We ran r2SCAN with HSE06 band edges on a lithium-for-zinc substitution (LiZn) in Zn2GeSiN4 (P21, #4) (position 2a, x/a = 0.08, y/b = 0, z/c = 0.37) (remark: further charges may be stable) and found that its N_unpaired (q = 0) is 1 and its N_unpaired (q = -1) is 0.00.

When the (101) surface of HoRuSi (Pnma) (ending in Ho over HoSi) is calculated with r²SCAN, the surface relaxation Δz of the outer Ho atoms (relative to the slab center, outward positive) is -0.07 Å.

When C_i diffusion in GeO2 (P3121, #152) (α-quartz, charge state 0) is calculated with HSE06, the energy barrier for migration along [0 0 1] is 2.77 eV.

When the barium self-interstitial (Ba_i) in Ba3AlF9 (Pnma, #62) is calculated with r2SCAN with HSE06 band edges (remark: further charges may be stable), the N_unpaired (q = +2) is 0.00 and the N_unpaired (q = +1) is 1.

We ran DD-RSH-CAM on a hydrogen interstitial (H_i) in MgCd3Te4 (Amm2, #38) and found that its transition level (-1/+1) above E_v is 1.32 eV and its transition level (-1/+1) below E_c is 1.07 eV.

We ran r²SCAN on the (100) facet of Y3BiO3 (C2/m, #12) (O termination above YBi) and found that its E_vac − E_F is 2.17 eV.

When the (010) facet of C8H7NdO9 (P-1, #2) (Nd termination above HO3) is calculated with r2SCAN+rVV10, the surface relaxation Δz of the outer Nd atoms (relative to the slab center, outward positive) is -0.68 Å.

We ran r2SCAN+rVV10 on Ca2IrB (R3m, #160) and found that its average volume per atom is 22.4 Å^3/atom.

When the (11-20) facet of Te2Se (P63mc, #186) (Te2Se termination above Te2Se, from the bulk band edges) is calculated with HSE06, the EA is 4.63 eV.

When Ac2GeAt2 (R-3m) is calculated with r2SCAN+rVV10, the energy per unit area required to peel a layer from the bulk is 13.1 meV Å⁻², the exfoliation energy per atom is 50 meV atom⁻¹, the depth of the monolayer valence band maximum below the vacuum level is 4.83 eV and the depth of the monolayer conduction band minimum below the vacuum level is 4.14 eV.

When CuCoF6 (P-1, #2) is calculated with r2SCAN+U, the energy above hull (E_hull) is 1 meV atom⁻¹ and the density ρ is 4.27 g/cm3.

When Tm on Ag's site in Ag2Zr(SeO3)2F2 (Cmce) (site 8d at 0.22 0 0) is calculated with HSE06 (remark: further charges may be stable; 4f levels left out), the transition level (0/+2) above E_v is 2.37 eV and the transition level (0/+2) below E_c is 1.38 eV.